Calculated properties

At the LDA level, Co4Ni3Cu (space group Pmmm) (+3% uniaxial strain along [010], other dimensions held) shows an average nearest-neighbour interatomic distance of 2.396 Å, a distance from cobalt to the closest atom in its first coordination shell of 2.394 Å and a distance from Co to its farthest first-shell neighbor of 2.505 Å.
According to GGA-PBEsol, Ti2GeO6 (space group C2) has an average nearest-neighbour interatomic distance of 1.771 Å, a cell parameter along the b axis of 5.596 Å and a mean distance d_avg of the 4 nearest atoms from the Ti site of 1.809 Å.
According to GGA-PBEsol, CoPdGe2 (cobalt palladium germanide) (space group Pmn2_1) (under uniaxial strain of +3% in the [100] direction, other dimensions fixed) has an average nearest-neighbour interatomic distance of 2.400 Å, a distance from palladium to the closest atom in its first coordination shell of 2.392 Å and a distance from Pd to its farthest first-shell neighbor of 2.962 Å.
At the GGA-PBEsol level, T′-La2CuO4 (space group I4/mmm) (+0.75% shear strain between [100] and [001]) shows an average nearest-neighbour interatomic distance of 2.192 Å, a distance from copper to the closest atom in its first coordination shell of 1.981 Å and a distance from Cu to its farthest first-shell neighbor of 1.981 Å.
At the GGA-PBEsol level, a 2D slab of Sn2SeTe3 (using the W2SeTe3 cell parameters) shows an average nearest-neighbour interatomic distance of 2.893 Å, a distance between the outermost atomic planes of 5.726 Å and a mean distance d_avg of the 6 nearest atoms from the Sn site of 3.084 Å.
At the GGA-PBE level, Li2TaNbS6 (lithium tantalum niobium sulfide) (space group R3) ((0001) in-plane biaxial strain of +2%, no out-of-plane cell relaxation) shows an average nearest-neighbour interatomic distance of 2.383 Å, a distance from tantalum to the closest atom in its first coordination shell of 2.330 Å and a distance from Ta to its farthest first-shell neighbor of 2.638 Å.
According to GGA-PBE, TaRu2Al intermetallic (space group P4/mmm) (sheared by +5.4% between the [100] and [001] axes) has an average nearest-neighbour interatomic distance of 2.622 Å, a distance from tantalum to the closest atom in its first coordination shell of 2.652 Å and a distance from Ta to its farthest first-shell neighbor of 2.742 Å.
At the GGA-PBE level, InY6Li (space group P-6m2) (on the lattice of CaY6Li) shows an average nearest-neighbour interatomic distance of 3.521 Å and a mean distance d_avg of the 12 nearest atoms from the In site of 3.563 Å.
According to GGA-PBE, fluorite calcium fluoride ((001) in-plane biaxial strain of +2%, no out-of-plane cell relaxation) has an average nearest-neighbour interatomic distance of 2.420 Å, a distance from fluorine to the closest atom in its first coordination shell of 2.420 Å and a distance from F to its farthest first-shell neighbor of 2.420 Å.
According to GGA-PBEsol, W3Mn intermetallic (space group Pm-3n) (using the W3Re cell parameters) has an average nearest-neighbour interatomic distance of 2.570 Å and a mean distance d_avg of the 12 nearest atoms from the Mn site of 2.791 Å.
At the GGA-PBEsol level, Sn4S2SeTe (space group Pmmm) (on the lattice of Cd4S2SeTe) shows an average nearest-neighbour interatomic distance of 2.778 Å and a mean distance d_avg of the 6 nearest atoms from the Sn site of 2.809 Å.
According to rev-vdW-DF2, Zr2S3Te (space group Pmn21) (on the lattice of Mo2S3Te) has an average nearest-neighbour interatomic distance of 2.539 Å and a mean distance d_avg of the 6 nearest atoms from the Zr site of 2.615 Å.